First-principles data

* Zr2FeRh [P4/mmm]: r²SCAN Vzz at the Rh nucleus -3.15 ×10²¹ V/m², electric field gradient asymmetry η at the rhodium nucleus 0.00
* monoclinic Pb6As2PI3 [C2/m]: r2SCAN+rVV10 Vzz at the As nucleus -5.24 ×10²¹ V/m², electric field gradient asymmetry η at the arsenic nucleus 0.00, unsigned quadrupole coupling constant (QCC) of As 39.4 MHz, As NQR frequency ν_NQR (highest line) 19.7 MHz, Vzz at the P nucleus -1.74 ×10²¹ V/m², electric field gradient asymmetry η at the phosphorus nucleus 0.02
* monoclinic Sr3Pd4Ge2 [C2/m]: r²SCAN Vzz at the Ge nucleus 4.58 ×10²¹ V/m², electric field gradient asymmetry η at the germanium nucleus 0.46, unsigned quadrupole coupling constant (QCC) of Ge 21.7 MHz, Ge NQR frequency ν_NQR (highest line) 3.56 MHz
* YRu2P2 [I4/mmm]: r²SCAN Vzz at the Y nucleus -3.94 ×10²¹ V/m², electric field gradient asymmetry η at the yttrium nucleus 0.00, Vzz at the Ru nucleus 0.31 ×10²¹ V/m², electric field gradient asymmetry η at the ruthenium nucleus 0.00, unsigned quadrupole coupling constant (QCC) of Ru 3.44 MHz, Ru NQR frequency ν_NQR (highest line) 1.03 MHz
* tetragonal La4Si2Sb [I-42d]: r²SCAN Vzz at the La nucleus -6.74 ×10²¹ V/m², electric field gradient asymmetry η at the lanthanum nucleus 0.89, unsigned quadrupole coupling constant (QCC) of La 33.6 MHz, La NQR frequency ν_NQR (highest line) 6.59 MHz, Vzz at the Si nucleus 1.67 ×10²¹ V/m², electric field gradient asymmetry η at the silicon nucleus 0.78
* monoclinic Rb2BaThSe4 [P2/m]: r2SCAN+rVV10 Vzz at the Ba nucleus 7.37 ×10²¹ V/m², electric field gradient asymmetry η at the barium nucleus 0.83, unsigned quadrupole coupling constant (QCC) of Ba 42.0 MHz, Ba NQR frequency ν_NQR (highest line) 23.3 MHz, Vzz at the Th nucleus 19.1 ×10²¹ V/m², electric field gradient asymmetry η at the thorium nucleus 0.97
* monoclinic V2OF7 [Cm]: r2SCAN+U+rVV10 Vzz at the O nucleus 4.40 ×10²¹ V/m², electric field gradient asymmetry η at the oxygen nucleus 0.69, unsigned quadrupole coupling constant (QCC) of O 2.73 MHz, O NQR frequency ν_NQR (highest line) 0.759 MHz
* trigonal Ni2RhSb6 [P-31m]: r²SCAN Vzz at the Ni nucleus 1.01 ×10²¹ V/m², electric field gradient asymmetry η at the nickel nucleus 0.00, unsigned quadrupole coupling constant (QCC) of Ni 3.94 MHz, Ni NQR frequency ν_NQR (highest line) 1.97 MHz, Vzz at the Rh nucleus -3.60 ×10²¹ V/m², electric field gradient asymmetry η at the rhodium nucleus 0.00
* rhombohedral CaZrO3 (calcium zirconium oxide) [R3c]: r²SCAN Vzz at the Ca nucleus 2.81 ×10²¹ V/m², electric field gradient asymmetry η at the calcium nucleus 0.00, unsigned quadrupole coupling constant (QCC) of Ca 2.77 MHz, Ca NQR frequency ν_NQR (highest line) 0.594 MHz, Vzz at the Zr nucleus 3.07 ×10²¹ V/m², electric field gradient asymmetry η at the zirconium nucleus 0.00
* Rb4FeSe4 [P42/nmc]: r2SCAN+rVV10 Vzz at the Se nucleus 19.0 ×10²¹ V/m², electric field gradient asymmetry η at the selenium nucleus 0.44
* PuZn2P2 [P-3m1]: r²SCAN Vzz at the Zn nucleus 0.09 ×10²¹ V/m², electric field gradient asymmetry η at the zinc nucleus 0.00, unsigned quadrupole coupling constant (QCC) of Zn 0.267 MHz, Zn NQR frequency ν_NQR (highest line) 0.080 MHz, Vzz at the P nucleus -0.90 ×10²¹ V/m², electric field gradient asymmetry η at the phosphorus nucleus 0.00
* trigonal MgZrPt2Zn2 [P-3m1]: r²SCAN Vzz at the Mg nucleus -0.72 ×10²¹ V/m², electric field gradient asymmetry η at the magnesium nucleus 0.00, unsigned quadrupole coupling constant (QCC) of Mg 3.45 MHz, Mg NQR frequency ν_NQR (highest line) 1.04 MHz, Vzz at the Zr nucleus -4.04 ×10²¹ V/m², electric field gradient asymmetry η at the zirconium nucleus 0.00